Calculated properties

Cd5SSe4 (I-4, No. 82), (100) facet, 4.8 Å thick film | PBEsol | ionization potential (IP) 5.94 eV
Ca5Mg4Y (P4/mmm), (110) surface, 5.5 Å film | HSE06 | calculated electronic band gap 0.00 eV
AsBaBiMg2 (Cm, No. 8) | r²SCAN | volume 30.5 Å³/atom
AuIrTi4 (P4/mmm, No. 123), Pt substituting for Ir, 1/4 substitution | HSE06 | substitution energy 0.30 eV
AgPt2Sc4 (R-3m, No. 166), (0001) facet, 7.4 Å thick film | EV93 | calculated electronic band gap 0.00 eV
CaO6RuSr2 (Fm-3m, No. 225) | PBEsol (remark: not the ground state) | volume 13.5 Å³/atom
thallium nickelate (Pnma, No. 62), (100) facet, 8.0 Å thick film | PET-OMat-S (machine-learned potential) | surface formation energy 0.92 J/m2
HLaO (F-43m, No. 216), (110) facet, 9.9 Å thick film | r2SCAN+rVV10 | ionization potential (IP) 4.50 eV
Au3KSn3 (Pmmn, No. 59), (100) facet, 4.7 Å thick film | PBEsol (remark: doubtful: the gap is so narrow that the bands may be crossed or inverted) | calculated electronic band gap 0.03 eV
Fe5Si4W, (110) thin film, roughly 8 angstroms thick, using the ordered phase's crystallographic axes | PBEsol | WF 4.93 eV
AgPd5Se (P4/mmm, No. 123), Mn substituting for Pd (12-fold site), 1/20 substitution | r2SCAN+rVV10 | substitution energy -0.55 eV
AuPtW (P4/nmm, No. 129), (101) facet, 8.1 Å thick film | PBEsol | density of states within about 0.2 eV of the Fermi energy 0.655 states/eV per atom
BaO6RuSb (P312, No. 149), neutral Cu interstitial, 27-atom host supercell, chemical potentials taken from the elemental phases | HSE06 (remark: doubtful: it includes the strain energy of another functional's geometry) | formation energy 0.14 eV
Al5As2Sb3 (Cm, No. 8), Sn substituting for Sb (site 2 of 2), 1/9 substitution | CAM-B3LYP (remark: doubtful: the cell isn't fully relaxed) | calculated largest energy gap near the Fermi level 1.318 eV | calculated energy gap between occupied and unoccupied states 0.000 eV | M_tot per cell 0.500 Bohr magnetons | largest local magnetic moment (spin contribution) 0.102 Bohr magnetons
AgLa2Rh4Sb3 (P-4m2, No. 115), neutral La-site vacancy, 30-atom host supercell, chemical potentials taken from the elemental phases | HSE06 (remark: doubtful: it includes the strain energy of another functional's geometry) | formation energy 4.85 eV
Al3NiSc3Si2, (10-10) thin film, roughly 11 angstroms thick, using the ordered phase's crystallographic axes | LDA | WF 3.63 eV